Calculated properties

| crystal | space group | theory | result | experiment |
|---|---|---|---|---|
| cotunnite-type SnCl2 | Pnma | r2SCAN+rVV10 | ρ 4.01 g/cm^3; ΔE vs. competing phases -231 meV/atom; cohesive energy 3.25 eV per atom | density 3.95 g/cm³ (orthorhombic, 298 K), cohesive energy 870.6 kJ/mol (enthalpy of atomisation at 298.15 K) |
| strontium diiodide | Pnma | r2SCAN+rVV10 | E_f -1.94 eV per atom | SrI2 (Pbca): formation enthalpy -567 kJ/mol (298 K) |